DFT results

## C3H7NO2Te [P212121]
r2SCAN+D3(BJ)-ATM results
CBM effective mass: 2.09 mₑ

## FrLiHgS2 [I-4m2]
PBEsol results
CBM effective mass: 0.16 mₑ

## sodium metaniobate (NaNbO3) [P4mm], sheared by +5.4% between the [001] and [110] axes
GLLB-SC results
CBM effective mass: 0.63 mₑ

## ZnAlInS2Te2 [C2]
PBEsol results
CBM effective mass: 0.23 mₑ

## Nb3VS10 [Pm]
r2SCAN+D3(BJ) results
remark: doubtful
CBM effective mass: 0.46 mₑ

## tetragonal caesium lead bromide, -3% uniaxial deformation along [001]
PBEsol results
remark: doubtful: the result may have an error that comes from the set-up or the analysis
CBM effective mass: 0.23 mₑ

## C2H4S2 [Pna21], sheared by +1.5% between the [010] and [100] axes
r2SCAN+D4 results
remark: doubtful: the cell may not be fully relaxed
CBM effective mass: 2.44 mₑ

## Sc6SeTe8 [P3m1]
rev-vdW-DF2 results
remark: doubtful: the gap is so narrow that the bands may be inverted
CBM effective mass: 0.46 mₑ

## Cd2Pb2Se3Te [P3m1]
TASK results
CBM effective mass: 0.38 mₑ

## ordered Cd0.75Hg0.25Te [Pmm2]
HSE06 results
CBM effective mass: 0.07 mₑ

## YAuSnS3 [Cmcm], ε_biax = +1.5% in the (001) plane
r²SCAN results
CBM effective mass: 0.44 mₑ

## 1T-HfS2 [P-3m1], +1% uniaxial strain along [0001]
LDA results
CBM effective mass: 0.56 mₑ

## ScWN3 [R3c]
r²SCAN results
CBM effective mass: 0.59 mₑ

## Sc2Al3BN6 [R3], +3% biaxial strain in the (0001) plane
r²SCAN results
CBM effective mass: 1.19 mₑ

## Sn2MgO3 [Pmn21]
rev-vdW-DF2 results
CBM effective mass: 0.45 mₑ

## LaY4AlO9 [Cm]
r²SCAN results
remark: doubtful
CBM effective mass: 0.91 mₑ